Simulation summary

crystal; case; method; remark; IR intensity per cell summed over both in-plane directions [km/mol]
a-SiO₂ (4.1 OH/nm²); "band of the scissor of CH2 bonded to C and N (mixed with the antisymmetric deformation of CH3 bonded to C; the higher in wavenumber of 2 such; one mode per cell) at the reacting site before the step O-H* + (O)2Hf(NEtMe)2* → (O)3Hf(NEtMe)* + HNEtMe (earlier: Hf(NEtMe)4 binds at O-H and loses NEtMe as HNEtMe, then the grafted group loses NEtMe as HNEtMe to another O-H), simulation cell of 1.5 nm²"; PBEsol; "not checked against measurements; one small patch, and a learned potential made the glass; rough, from few k-points"; 1.4